[r2SCAN+U] monoclinic Ce3Th2O9 (No. 8): Fermi-level DOS projected onto Ce 5d orbitals (per eV per Ce atom) = 0.044, Fermi-level DOS projected onto Ce 4f orbitals (per eV per Ce atom) = 3.26, Fermi-level DOS projected onto Th 6d orbitals (per eV per Th atom) = 0.013, Fermi-level DOS projected onto Th 5f orbitals (per eV per Th atom) = 0.014, Fermi-level DOS projected onto O 2p orbitals (per eV per O atom) = 0.022
[r2SCAN+rVV10] monoclinic K3Pb2ZrS6 (No. 12): N(E_F) including spin-orbit coupling = 0.39 per eV per atom
[r2SCAN+rVV10] MgZrSb2 (Imm2): reflectance at 450 nm = 46 %, reflectance at 550 nm = 49 %, reflectance at 633 nm = 47 %, reflectance at 650 nm = 47 %
[r²SCAN] hexagonal SrMg3Ir2 (No. 191): enthalpy of formation = -0.28 eV/atom
[r²SCAN] monoclinic Y8PdCu2 (No. 12): mean atomic volume = 26.3 A^3/atom
[r²SCAN] orthorhombic NbSn (No. 63): average Bader volume per Nb atom = 17.6 Å³, average Bader volume per Sn atom = 23.6 Å³
[r²SCAN] monoclinic magnesium ferrite (MgFe2O4) (No. 12): average spin moment m_s per Fe site including the moments it induces = 4.86 Bohr magnetons
[r2SCAN+U] triclinic V2OF5 (No. 1): bulk elastic modulus = 29 GPa
[r2SCAN+rVV10] triclinic C14H14CuN4O6 (No. 2): Curie-Weiss temperature θ_CW = -1.1 K
[r²SCAN] trigonal La2Ni4InAl (No. 164) (remark: metallic, and in good metals electrons carry most of the heat): ratio of bulk to shear moduli (K/G) = 2.54, longitudinal wave velocity = 4.17 km s⁻¹, sound velocity v_T (shear mode) = 2.12 km s⁻¹, average sound velocity = 2.37 km s⁻¹, θ_D = 263 K, minimum lattice contribution to the thermal conductivity = 0.65 W m⁻¹ K⁻¹
[r²SCAN] tetragonal Ta5Nb4W (No. 123): bulk elastic modulus = 199 GPa
[r²SCAN] orthorhombic Sr2MgPt2Al (No. 72): real permittivity ε′ at 633 nm = -11, imaginary part of the dielectric constant at a wavelength of 633 nm = 18
[r2SCAN shifted to the HSE06 gap] hexagonal Cu6GeMoS8 (No. 186): computed absorption threshold measured from the band-gap energy = 0.13 eV, direct absorption edge (α = 10 μm⁻¹) = 2.30 eV, direct optical absorption coefficient α at λ = 589 nm = 6.5 per μm, ideal PCE at 0.5 μm absorber thickness (direct transitions only) = 22.3 %
[r2SCAN+rVV10] orthorhombic Rb2AgCuCl4 (No. 70): average Rb Bader charge = 0.87 e, average Ag Bader charge = 0.47 e, average Cu Bader charge = 0.60 e, average Cl Bader charge = -0.70 e
[r²SCAN] triclinic V9S8 (No. 1): electron effective mass along a direction 23° from the reciprocal axis c* = 3.5 mₑ, electron effective mass along a direction 22° from [100] = 5.6 mₑ
[r2SCAN+rVV10] rhombohedral NaIn2AcBr6 (No. 146): computed smallest valence-to-conduction band separation at the same k-point = 3.68 eV, computed E_gap with SO coupling = 3.60 eV
[r²SCAN] tetragonal YIrPO (No. 129): average Bader volume per Y atom = 13.2 Å³, average Bader volume per Ir atom = 18.6 Å³, average Bader volume per P atom = 17.7 Å³, average Bader volume per O atom = 12.8 Å³
[r2SCAN+U shifted to the HSE06 gap] monoclinic MgMn2Ge4O12 (No. 5): direct absorption edge (α = 1 μm⁻¹) = 3.10 eV, computed absorption threshold measured from the band-gap energy = 0.37 eV, direct absorption edge (α = 10 μm⁻¹) = 4.63 eV, direct optical absorption coefficient α at λ = 589 nm = 0.00 per μm, ideal PCE at 0.5 μm absorber thickness (direct transitions only) = 4.4 %
[r²SCAN] hexagonal NaClF2 (No. 194): Cl NQCC (absolute value) = 154 MHz, highest nuclear quadrupole resonance frequency of chlorine = 77.1 MHz, fluorine electric field gradient (V_zz) = 20.3 ×10²¹ V/m², EFG asymmetry parameter η at the F site = 0.00
[r2SCAN shifted to the HSE06 gap] monoclinic RbNa3WO5 (No. 12): direct absorption edge (α = 1 μm⁻¹) = 5.39 eV, computed absorption threshold measured from the band-gap energy = 0.05 eV, direct absorption edge (α = 10 μm⁻¹) = 5.66 eV, direct optical absorption coefficient α at λ = 589 nm = 0.00 per μm, ideal PCE at 0.5 μm absorber thickness (direct transitions only) = 0.0 %
[r2SCAN+rVV10] triclinic C11H8ClN5O7 (No. 2): chlorine electric field gradient (V_zz) = 36.9 ×10²¹ V/m², EFG asymmetry parameter η at the Cl site = 0.11, Cl NQCC (absolute value) = 72.9 MHz, highest nuclear quadrupole resonance frequency of chlorine = 36.5 MHz
[r²SCAN] orthorhombic LaMg5Zn2 (No. 71): density of states at the Fermi level = 0.41 per eV per atom
[r²SCAN] trigonal CeCu2P2 (No. 164): mean atomic volume = 17.4 A^3/atom
[r2SCAN+rVV10] Sr3Ca2Bi3 (P63/mcm): C11 = 80.6 GPa, C12 = 24.1 GPa, C13 = 11.7 GPa, C33 = 54.6 GPa, C44 = 18.9 GPa
[HSE06] LiScGa2Cl6 (P21/c): computed E_g = 4.00 eV
[r2SCAN+rVV10] cubic RbHgTlTe (No. 216): Rb 4p PDOS per atom integrated over occupied states = 6.0, occupied Rb 4p band centre relative to the VBM = -11.19 eV, Hg 5d PDOS per atom integrated over occupied states = 10, occupied Hg 5d band centre relative to the VBM = -6.48 eV, Tl 6s PDOS per atom integrated over occupied states = 1.9, occupied Tl 6s band centre relative to the VBM = -5.14 eV
[r2SCAN+rVV10] orthorhombic NaLi2IBr2 (No. 36): enthalpy of formation = -1.61 eV/atom
[r2SCAN shifted to the HSE06 gap] triclinic Ti2ON2 (No. 1): refractive index at 589 nm at 17° to the c axis = 3.28, n(589 nm) at 11° from the a axis = 3.30, 589 nm refractive index along an indicatrix axis inclined at 50° to b = 3.31
[r²SCAN] cubic CaAu2Sb (No. 225): Au–Sb nearest-neighbor distance = 3.05 angstrom, Ca–Au nearest-neighbor distance = 3.05 angstrom
[r2SCAN+rVV10] monoclinic K2LaPaSe4 (No. 10): density of states at the Fermi level = 0.34 per eV per atom
[r2SCAN+U] monoclinic Ba3NbV2O9 (No. 8): enthalpy of formation = -3.07 eV/atom
[r2SCAN+rVV10] orthorhombic PtIn10Se10 (No. 55): Pt 5d PDOS per atom integrated over occupied states = 8.9, centre of gravity of the occupied Pt 5d states with respect to the Fermi energy = -3.13 eV, In 5s PDOS per atom integrated over occupied states = 1.2, centre of gravity of the occupied In 5s states with respect to the Fermi energy = -4.85 eV, In 5p PDOS per atom integrated over occupied states = 1.6, Se 4p PDOS per atom integrated over occupied states = 4.5